## AlFeH6Na in P312, #149
r2SCAN meta-GGA results
hole mass (in the ab plane): 7.0 m_e
hole mass (along c): 31 m_e

## Br2In2O5Sr3 in I4/mmm, #139
r2SCAN+rVV10 results
hole mass (in the ab plane): 0.53 m_e